Calculated properties

formula  symmetry  case  functional  DOS near E_F (about ±0.2 eV) [states/eV per atom]
LaPtPdAl2 (100) surface  No. 129  6.5 Å film  PBEsol  0.675
Pd3S  No. 63  -  r²SCAN+SOC  0.349
Ca3Ni4In4  -  (001)-cut slab, about 8 Å thick (on the ordered crystal's own axes)  SG4  0.759
tricopper germanide (Cu3Ge)  No. 194  (0001) surface, 12.5 Å film  PBEsol+D3(BJ)  0.299